Q: What does ωB97X-D3(BJ) give for the gas-phase protolysis MgCp2 + N2H4 → Mg(NH2NH)Cp + CpH?
A: The length of the first reactant's magnesium–carbon bond undergoing reaction is 2.32 Å, the Mayer bond order (MBO) of the reactive Mg–C bond in the first reactant is 1.33, the first reactant's Hirshfeld charge on magnesium is 0.49 e, the separation between the H and N atoms of the second reactant's reacting bond is 1.02 Å and the Mayer bond index for the H-N bond that reacts in the second reactant is 0.99.